First-principles data

Crystal	Space group	Case	Functional	WF [eV]
SrLaCu2Sb2 (11-20)	P-3m1	8.8-Å-thick slab	LDA	3.53